With r2SCAN+rVV10, we obtain for orthorhombic PdAg2I4 [Cmce, orthorhombic] a hole effective mass in the heaviest direction of 0.84 m_0, an energy separation to the next band at the valence band maximum of 0.34 eV, a minimum energy separation to the next conduction band for states near the CBM of 0.00 eV, a smallest energy separation to the next band among states near the valence band maximum of 0.26 eV, a m*$_{max}$ (electrons and holes, all directions) of 1.88 m_0 and a max(m*$_{DOS}$,e, m*$_{DOS}$,h) of 4.21 m_0.